formula & symmetry & functional & energy of formation [eV/atom] \\
\hline
BaAuP & P$\bar{6}$m2 & DFT (r2SCAN) & -1.0 \\
Fe$_3$Pd$_2$Pt$_4$Ni$_3$ & P2/m & PET-OMat-S (machine-learned potential) & -0.2 \\